Within r²SCAN, a (001)-oriented surface of Zn$_3$GaN$_3$ in P2/m is found to have a surface energy γ of 0.53 J m⁻².
Within r2SCAN+rVV10, the (010) surface of AsS2 in P21 is found to have a surface energy γ of 0.21 J m⁻².
Within r²SCAN, a (001)-oriented surface of K$_4$CdSF$_4$ in I4/mmm is found to have a surface energy γ of 0.15 J m⁻².
A (100)-oriented surface of ordered Cs$_2$Te$_{0.5}$S$_{0.5}$ in P4/mmm was studied in r²SCAN, where its surface energy γ equals 0.17 J m⁻².
Within r²SCAN, a (110)-oriented surface of chloryl fluoride (ClO$_2$F) in P2$_1$2$_1$2$_1$ is found to have a surface energy γ of 0.05 J m⁻².
Within r²SCAN, a (101)-oriented surface of Fe$_2$RuGe$_7$ in I4/mmm is found to have a surface energy γ of 1.13 J m⁻².
A (21$\bar{3}$0)-oriented surface of Ti$_3$Se$_4$ in P6$_3$/m was studied in r²SCAN, where its surface energy γ equals 0.64 J m⁻².
Within r²SCAN, the (110) surface of V2CrFe3Si2 in Pn-3m is found to have a surface energy γ of 2.53 J m⁻².
A (30$\bar{3}$4)-oriented surface of Ca$_2$MnAl$_3$ in P6$_3$/mmc was studied in r²SCAN, where its surface energy γ equals 1.11 J m⁻².
A (111)-oriented surface of Zn$_2$Ti$_3$O$_8$ in Cmce was studied in r²SCAN, where its surface energy γ equals 1.12 J m⁻².
A (10$\bar{1}$)-oriented surface of GaTi$_2$SbO$_8$ in P2/m was studied in r²SCAN, where its surface energy γ equals 1.04 J m⁻².
The (11-20) surface of Nb2Mn3Be in P63/mmc was studied in r²SCAN, where its surface energy γ equals 2.35 J m⁻².
A (10$\bar{1}$0)-oriented surface of NbV$_3$Cr$_4$Al$_4$ in P$\bar{3}$m1 was studied in r²SCAN, where its surface energy γ equals 2.16 J m⁻².
Within r²SCAN, the (31-2) surface of Mo6Co5Si7 in C2/m (no spin) is found to have a surface energy γ of 2.66 J m⁻².
A (112)-oriented surface of Ag$_2$CuAsS$_4$ in I$\bar{4}$2m was studied in r2SCAN+rVV10 (remark: may be polar), where its surface energy γ equals 0.47 J m⁻².
A (131)-oriented surface of BaCu$_3$O$_4$ in Cmmm was studied in r²SCAN, where its surface energy γ equals 0.85 J m⁻².